Task: estimate the r2SCAN result for Ge1 Se3 Sn2 in C2/m (C2/m atomic arrangement).
Answer: energy relative to the ordered Immm structure -3.625 meV per atom

Q: What does LDA give for the Ta-Nb-W-Mo compound TaNbWMo in F-43m (uniaxial strain ∥ [001]: +2.25%)?
A: The theoretical band gap is 0.00 eV.

Q: What does SevenNet-l3i5 (machine-learned potential) give for the Nb-Mo-Co compound Nb5Mo4Co in P4/mmm?
A: The C44 is 33.33 GPa, the Poisson's ratio (Voigt–Reuss–Hill average) is 0.422, the polycrystalline longitudinal sound velocity is 5.410 km s⁻¹, the polycrystalline transverse sound velocity is 1.991 km s⁻¹ and the Debye temperature derived from elastic moduli is 263.4 K.

Task: estimate the LDA result for the Co-Fe-Ni compound Co4Fe3Ni in P-4m2 (P = 3 GPa) (remark: doubtful).
Answer: magnetization M 0.69 Bohr magnetons per atom